Computed values

cubic CoPt₃Si₈ (space group Pm3̄m) was studied in LDA, where its shear modulus equals 39 GPa and its Young's modulus equals 110 GPa.
The (10-11) surface of CO2 (space group R-3c) was studied in r2SCAN+rVV10, where its surface energy equals 0.13 J/m2.
Within r2SCAN+rVV10, the (410) surface plane of tetragonal W₃Ru₅B₂ (space group P4/mbm) is found to have a surface energy of 2.94 J/m2.
Within r2SCAN, rhombohedral Sr₂NiRh (space group R3m) is found to have a formation energy of -0.19 eV/atom.
Within HSE06, orthorhombic ZnIn₂SnO₆ (space group Ibca) is found to have a theoretical least direct gap of 2.65 eV and a theoretical band gap with spin-orbit coupling of 2.65 eV.
Within r2SCAN, the (301) surface plane of tetragonal Cd₂GeS₄ (space group I4̄2m) is found to have a surface energy of 0.37 J/m2.
The (101) surface plane of orthorhombic perovskite CsSrCl₃ was studied in r2SCAN+rVV10, where its surface energy equals 0.30 J/m2.
Mg16Hf7MoO32 (space group C2/m) was studied in r2SCAN (remark: the magnetic order is undecided), where its net magnetic moment equals 0.04 μB/atom.
orthorhombic GeSe (space group Cmcm) was studied in r2SCAN+rVV10, where its formation energy equals -0.21 eV/atom. In experiments on GeSe (Pnma), the formation enthalpy is -50.3 kJ/mol (298.15 K, fluorine combustion calorimetry).
Within r2SCAN+rVV10, the (112) surface plane of orthorhombic NaCdBi (space group Pnma) is found to have a work function of 3.88 eV.
The (001) surface plane of tetragonal LaIr₄B₄ (space group P4₂/n) was studied in the study of adsorption in HSE06+D4 (starting from r2SCAN's structures), where its adsorption energy of S by HSE06+D4 equals -2.88 eV.
Within HSE06+D3, trigonal Hg₃SnO₂F₆ (space group P3̄m1) is found to have a formation energy of -1.65 eV/atom.
The (001) surface of Cu2ZnGeTe4 (space group I-42m) was studied in the study of adsorption in HSE06+D4 (starting from r2SCAN's structures), where its adsorption energy of S by HSE06+D4 equals 0.70 eV.
YNiZn (space group P-62m) was studied in r2SCAN, where its net magnetic moment equals 0.00 μB/atom.
Within r2SCAN, the (100) surface of FeCoGe4 (space group Cmmm) is found to have a work function of 4.87 eV.
cubic V₆GaGe (space group Pm3̄) was studied in r2SCAN, where its elongation of the equilibrium shape equals 1, its flatness of the equilibrium shape equals 1, its mean surface energy of the equilibrium shape equals 2.208 J/m², its formation energy of a 5 nm particle equals -0.075 eV per atom and its sphericity of the equilibrium shape equals 0.97.
Within r2SCAN, orthorhombic Er₇PtS₅ (space group Cmcm) (remark: 4f moments left out) is found to have a net magnetic moment of 0.00 μB/atom.
Within r2SCAN+rVV10, tetragonal CaGaAlSe₄ (space group P4/nbm) is found to have a formation energy of -1.27 eV/atom.
Within r2SCAN, the C self-interstitial in monoclinic Ti₃NbC (space group C2/m) is found to have a binding energy of one added C atom of 1.80 eV, a volume that one added C atom takes up of 6.2 Å³ and a change of the cell's net moment with one C atom added of 0.00 μB.
Within r2SCAN, the (101̄2) surface plane of trigonal Ag₁₈FeN₆Se₅O₁₈ (space group P3) (remark: may be polar) is found to have a surface energy of 0.57 J/m2.
The (001) surface plane of tetragonal KRuO₄ (space group I4₁/a) was studied in RPBE (remark: relaxed again to a c axis 11% longer than its try's), where its adsorption energy of O by RPBE equals 3.58 eV.
Within G0W0@r2SCAN, Ca2Cl3F (space group Ibam) is found to have a theoretical band gap by G0W0 of 8.13 eV.
Within r2SCAN+rVV10, a neutral Te vacancy in MoTe6O6F30 (space group P-1) (Te-rich) is found to have a formation energy of 11.96 eV.
Within r2SCAN, triclinic Ca₄Zr₄Ge₇O₂₄(CO₄) (space group P1) is found to have a shear modulus of 56 GPa and a Young's modulus of 149 GPa.